Calculations on Co$_{8}$Au [I4/mmm, no. 139] with HISS yield a D(E) averaged from about 0.2 eV below to about 0.2 eV above E$_{F}$ of 0.309 states/eV per atom, a degree of spin polarisation around E$_{F}$ of -41.99 % and a largest single-site spin moment (m$_{max}$) of 1.943 μB.